According to ωB97X-D3(BJ), gaseous BMeCl2⁻ (doublet, anion of: dichloro(methyl)borane) (remark: the ion is at best metastable) has a boron–carbon distance of 1.596 Å, a B–Cl interatomic distance (central atom to ligand) of 1.876 Å, an angle between the B–C and B–Cl bonds of 113 degrees and a ∠Cl–B–Cl of 111 degrees.